| formula | symmetry | case | method | result |
|---|---|---|---|---|
| ZnMnAs | P4/nmm | - | PBEsol | N(E) within ~0.4 eV of EF 0.700 states/eV per atom; largest single-site spin moment (m_max) 2.816 μ_B |
| Fe3AlH | Pm-3m | NM calculation | PW91 | N(E) within ~0.4 eV of EF 1.706 states/eV per atom |